{"compound": "ferroelectric o-phase (Pca21) HfO2 (001) layer between two grounded Mo (110) contacts", "system": "8 cation planes thick, bcc Mo strained to fit the film, abrupt single-domain model, polarization counted from cubic fluorite, with 1/2 N added for each outermost cation at its top interface, polarized toward the top interface", "method": "LDA on r2SCAN+rVV10 geometries", "remark": "not checked against measurements; includes any change in the interface's reconstruction", "energy change from the stoichiometric interface (relative to N2 at 0 K, uncorrected) [eV per N added]": -2.50}
{"compound": "TiN/AlN/TiN stack in short circuit ((0001)-oriented wurtzite film, Ti-terminated (111) electrodes)", "system": "8 cation planes thick, rock-salt TiN strained to fit the film, abrupt single-domain model, with 2/3 N added for each outermost cation at its top interface, polarized toward the top interface", "method": "PBEsol with a finer k-mesh on r2SCAN+rVV10 geometries", "remark": "not checked against measurements; includes any change in the interface's reconstruction", "energy change from the stoichiometric interface (relative to N2 at 0 K, uncorrected) [eV per N added]": -2.43}
{"compound": "ferroelectric o-phase (Pca21) ZrO2 (001) layer between two grounded W (110) contacts", "system": "8 cation planes thick, bcc W strained to fit the film, abrupt single-domain model, polarization counted from cubic fluorite, with 1/2 N added for each outermost cation at its top interface, polarized away from the top interface", "method": "PBEsol on r2SCAN+rVV10 geometries", "remark": "not checked against measurements; includes any change in the interface's reconstruction", "energy change from the stoichiometric interface (relative to N2 at 0 K, uncorrected) [eV per N added]": -2.19}